Q: What does optB88-vdW//rev-vdW-DF2 give for the (112) surface plane of diplatinum silicide [No. 139] (axes: 4.0 × 4.0 × 6.0 Å) (remark: not checked against measurements)?
A: The surface energy per unit area is 1.50 J/m^2.

Q: What does HSE06 on r²SCAN+rVV10 geometries give for co-substituted orthorhombic HfO2 (space group Pbcn, No. 60) with cation-site occupancies of 6.25% Gd and 6.25% Sc and 3.12% of the O sublattice unoccupied to balance the charge (stress-free, one quasi-random Hf28Gd2Sc2O62 cell) (remark: not checked against measurements; 4f levels left out)?
A: The calculated band-gap energy (counting any defect levels) is 5.18 eV.